With HSE06, we obtain for C₁₃H₁₆N₂S (space group P-1, #2) a theoretical band gap of 4.30 eV. Calculations on RaSrGdBiO₆ (space group C2/c, #15) with r2SCAN yield a nearest-neighbour Bi–O distance of 2.10 Å, a nearest-neighbour Gd–O distance of 2.25 Å, a nearest-neighbour Sr–O distance of 2.60 Å and a nearest-neighbour Ra–O distance of 2.87 Å.